First-principles data

B2 AlPd in Pm$\bar{3}$m, cubic, applied [110]–[001] shear of +3.38% | SCAN | density of states within about 0.2 eV of the Fermi level: 0.297 states/eV per atom | mean Fermi velocity: 10.86 10⁵ m/s | energy relative to the unstrained cell: 4.795 meV/atom | shear stress: 3.326 GPa